Calculated properties

When MgCd$_2$ZnTe$_4$ (space group Pmmm) (under 3 GPa) is calculated with PBEsol+D3(BJ)+U, the density of states within about 0.2 eV of the Fermi level is 0.359 states/eV per atom.
We ran PET-OMAD-S (machine-learned potential) on PtGe$_4$Se$_3$Te$_2$ (space group R3m) and found that its volume is 22 Å³/atom.
When Ga$_2$AlPAs$_2$ (space group P3m1) is calculated with PBE+D3 (remark: doubtful: it includes the strain energy of another functional's geometry), the formation energy is -0.4 eV/atom.
We ran GGA-PBE on PbBi (space group Pm$\bar{3}$m) and found that its density is 10.80 g/cm³, its mean distance to the nearest neighbour is 3.463 Å, its lattice constant a is 3.999 Å and its shortest distance from Pb to another atom is 3.463 Å.